{"compound": "WMo", "space_group": "Cmmm", "system": "+1.6% uniaxial strain along [001], other dimensions held", "method": "PET-OMat-S (machine-learned potential)", "energy relative to the unstrained structure [meV atom⁻¹]": 5.342, "uniaxial stress (+ tensile, − compressive) [GPa]": 6.610}
{"compound": "3R-CuO2Rh", "system": "shear strain of +0.75% between the [0001] and [1-100] directions", "method": "SevenNet-0 (machine-learned potential)", "energy relative to the unstrained structure [meV atom⁻¹]": 0.041, "σ_shear [GPa]": 0.141}
{"compound": "SiO2", "space_group": "Fd-3m", "system": "-2% biaxial strain in the (110) plane", "method": "BKS (force field)", "energy relative to the unstrained structure [meV atom⁻¹]": 11.47, "average in-plane normal stress (+ tensile, − compressive) [GPa]": -5.423}
{"compound": "ordered Ta0.5Nb0.5As", "space_group": "Imm2", "system": "+1% isotropic strain within the (001) plane", "method": "DFT (LDA)", "energy relative to the unstrained structure [meV atom⁻¹]": 3.151, "average in-plane normal stress (+ tensile, − compressive) [GPa]": 3.122}
{"compound": "Ag2Cu3NiSn2", "space_group": "Pm", "system": "[001] axis strained uniaxially by +1%", "method": "MACE-MPA-0 (machine-learned potential)", "energy relative to the unstrained structure [meV atom⁻¹]": 0.425, "uniaxial stress (+ tensile, − compressive) [GPa]": 0.846}
{"compound": "2H-Se2W", "system": "-1% isotropic strain within the (0001) plane", "method": "PET-OMAD-S+D3(BJ) (machine-learned potential)", "energy relative to the unstrained structure [meV atom⁻¹]": 3.110, "average in-plane normal stress (+ tensile, − compressive) [GPa]": -2.687}
{"compound": "ordered CdSe0.75Te0.25", "space_group": "P3m1", "system": "[0001] axis strained uniaxially by -1.5%", "method": "DFT-r2SCAN", "energy relative to the unstrained structure [meV atom⁻¹]": 1.187, "uniaxial stress (+ tensile, − compressive) [GPa]": -0.823}
{"compound": "SeTeW", "system": "nanosheet, in-plane εxx = εyy = +2.4%", "method": "DFT-r2SCAN", "energy relative to the unstrained structure [meV atom⁻¹]": 14.74, "average in-plane stress (tensile positive) [N/m]": 2.890}
{"compound": "NaMg14V", "space_group": "P-6m2", "system": "-0.8% biaxial strain in the (0001) plane", "method": "MACE-MPA-0 (machine-learned potential)", "energy relative to the unstrained structure [meV atom⁻¹]": 0.704, "average in-plane normal stress (+ tensile, − compressive) [GPa]": -0.631}
{"compound": "ordered FeSe0.5Te0.5", "space_group": "P-6m2", "system": "[1-100] axis strained uniaxially by +1.5%", "method": "SevenNet-l3i5 (machine-learned potential)", "energy relative to the unstrained structure [meV atom⁻¹]": 1.243, "uniaxial stress (+ tensile, − compressive) [GPa]": 1.577}
{"compound": "ordered LiTa0.5Nb0.5O3", "space_group": "R3", "system": "+3% isotropic strain within the (0001) plane", "method": "CHGNet 0.3.0 (machine-learned potential)", "energy relative to the unstrained structure [meV atom⁻¹]": 9.554, "average in-plane normal stress (+ tensile, − compressive) [GPa]": 4.302}
{"compound": "2H-CuGaO2", "space_group": "P63/mmc", "system": "+3% biaxial strain in the (0001) plane", "method": "r2SCAN+D3(BJ)", "energy relative to the unstrained structure [meV atom⁻¹]": 17.75, "average in-plane normal stress (+ tensile, − compressive) [GPa]": 8.338}
{"compound": "ordered MgGe0.5Si0.5N2", "space_group": "P21", "system": "-0.5% isotropic strain within the (010) plane", "method": "PET-OMAD-S (machine-learned potential)", "energy relative to the unstrained structure [meV atom⁻¹]": 0.574, "average in-plane normal stress (+ tensile, − compressive) [GPa]": -1.722}
{"compound": "pyrochlore Hg2Nb2O7", "system": "+0.5% isotropic strain within the (001) plane", "method": "HSE06+D3(BJ)-ATM", "remark": "doubtful: it includes the strain energy of another functional's geometry", "energy relative to the unstrained structure [meV atom⁻¹]": 1.873}
{"compound": "FeLi2MnO4", "space_group": "P2", "system": "-1% isotropic strain within the (001) plane", "method": "PET-OMat-S (machine-learned potential)", "energy relative to the unstrained structure [meV atom⁻¹]": 1.195, "average in-plane normal stress (+ tensile, − compressive) [GPa]": -2.065}
{"compound": "Al4BaGe4Zr", "space_group": "P2/m", "system": "-1.5% isotropic strain within the (001) plane", "method": "DFT-PBE", "remark": "doubtful", "energy relative to the unstrained structure [meV atom⁻¹]": 2.672}